wurtzite Al0.67Sc0.33N with Y on 16.7% of the cation sites, (0001) film at +3% biaxial strain, one quasi-random Al24Sc16Y8N48 cell; DFT (PBEsol) (remark: not checked against measurements); longitudinal sound speed along c at open circuit 6.36 km/s
amorphous Ga2O3, Ga atom (bonded to 5 O; 3.38 Å from the defect) at interstitial H (charge +1; as a hydroxyl; nearest metals Ga at 2.4 Å, Ga at 2.5 Å, Ga at 2.8 Å, Ga at 3.3 Å and Ga at 3.3 Å); HSE06 on r2SCAN geometries (remark: such values missed their lab check; a learned potential made the glass; includes a lasting rearrangement of the glass); quadrupole coupling C_Q of ⁷¹Ga -21.7 MHz
transformation of Si(OH)3(OB(OH)2) into Si(OH)3(OP(O)(OH)2) by aqueous H3PO4 with release of B(OH)3, solutes in molecular (undissociated) form, 1 M in pure water, implicit solvation only; LC-ωPBE-D3(BJ)/SMD//B3LYP-D4 (remark: checked against only a few measurements); Gibbs energy of reaction at 25 °C -5.1 kJ/mol
the reaction MoOBr* → MoO* + Br* on Mo(110); harmonic transition-state theory on rev-vdW-DF2 (remark: this method missed its lab check on barriers); log10 of the forward rate constant in s⁻¹ (200 °C) 9.4; log10 of the forward rate constant in s⁻¹ (300 °C) 10.0; log10 of the forward rate constant in s⁻¹ (400 °C) 10.4; log10 of the backward rate constant in s⁻¹ (300 °C, per site at unit coverages) 11.0
tetragonal rutile stannic oxide, Ca-on-Sn substitution (Ca(Sn)), [defect] = 1×10²⁰ cm⁻³, q = -2, ignoring scattering from mobile carriers; HSE06 (partly with r2SCAN force constants) + T-matrix and Boltzmann transport (remark: the same calculation in r2SCAN missed its lab check on dopants that give free carriers; the defect's scattering is probably a little low); lattice thermal conductivity at 300 K (perpendicular to c) 33.9 W/(m K); lattice thermal conductivity at 300 K (along c) 47.2 W/(m K)
the (30-32) twin boundary in WC-type WC; DFT (r2SCAN); radius of the largest interstitial hole, to the nearest nucleus 1.96 Å
(111) surface of silicon with one H atop every top-layer Si atom, etch step (*Si)SiF3 → *SiF + SiF2(g) (SiF2 leaving), 1.15 nm² slab cell; HSE06-D3(BJ)//r2SCAN+rVV10 (remark: r2SCAN+rVV10 missed its lab check on desorption); reaction energy (to the separated products) 2.41 eV; desorption energy of the gaseous product 0.35 eV
IrSi (iridium monosilicide) (space group Pnma), H in an interstitial position (H(i)), another low-lying interstitial site, hydrogen adjacent to 3 iridium and 2 silicon atoms, 1.75 Å from the nearest iridium position in the perfect crystal; DFT (r2SCAN); shortest H-Ir distance 1.86 Å; shortest H-Si distance 2.11 Å
Co(acac)3 adsorbed on α-cristobalite SiO2(101) with 4.9 single silanols per nm², 0.61 intact molecules per nm²; r2SCAN+rVV10; deformation energy of the surface 0.38 eV; deformation energy of the adsorbate 0.13 eV; interaction energy of the deformed adsorbate and surface -1.93 eV; nonlocal dispersion term of the adsorption energy -0.64 eV
e + HNSi → H + SiN+ + 2e (dissociative ionization, gas phase), parent molecule: iminosilylene; ωB97M-V//ωB97X-D3(BJ) (remark: not checked against measurements); thermochemical threshold energy at 0 K 15.22 eV
gas-phase reaction Bi(iBu)Cl2 → BiCl2 + iBu; r2SCAN-D4//PBE0-D3(BJ) (remark: not checked against measurements); bond dissociation enthalpy at 298 K 185.0 kJ/mol
Ni solute at the Σ5(310)[001] STGB in fcc Rh, solute coverage of one atom per 0.91 nm²; RPBE (remark: only its sign in r2SCAN was checked against measurements); Rice-Wang change in the work of separation per solute atom (negative if embrittling) (solute left where the cleavage finds it) 0.12 eV
(100) 180° DW in polar Pca21-phase HfO2, with the tetragonal pattern reversed and the polar layers in register, strained across the polar axis by +1.5% along a and 0% along b; LDA on r2SCAN+rVV10 geometries (remark: not checked against measurements); wall energy 277.1 mJ/m²; barrier for the whole wall to move one step (with oxygen crossing the cation plane) 36.7 mJ/m²
a-In–Ga–Zn–O with cation ratio In:Ga:Zn = 1:1:4, O atom (bonded to 1 In and 2 Zn at 1.97 to 2.05 Å), pristine structure from quench run 1; DFT (r2SCAN) (remark: such values missed their lab check; a learned potential made the glass); quadrupole coupling C_Q of ¹⁷O 6.10 MHz; field-gradient asymmetry η 0.62
one Pd adatom on free-standing monolayer h-BN with a tetravacancy (one N and its three neighbours removed) with O substituted at all 6 rim sites, adsorption configuration, supercell of 68 atoms excluding the adatom; HSE06+rVV10 on r2SCAN+rVV10 geometries; highest filled level relative to the vacuum (on the atom's side) -3.30 eV; lowest empty level relative to the vacuum (on the atom's side) -1.26 eV
wurtzite CdS (space group P63mc), Cu on Cd's site; r2SCAN+rVV10 with HSE06 band edges + a polaron self-interaction correction (remark: less sure for a partly filled d or f shell; this method missed its lab check); transition level above valence band (0/-1) 1.43 eV; transition level below conduction band (0/-1) 0.80 eV; vs measured: CdS (P63mc): defect level above the valence band 1 eV (for Cu, acceptor, Cd site), defect level above the valence band 1100 meV, or 1.1 eV (for Cu, acceptor)